Simulation summary

Q: What does PET-OMAD-S (machine-learned potential) give for a (11-20) slab of ordered HgS$_{0.5}$Se$_{0.5}$ (P3m1) (4.3 Å thick)?
A: The γ$_{surf}$ is 0.14 J/m².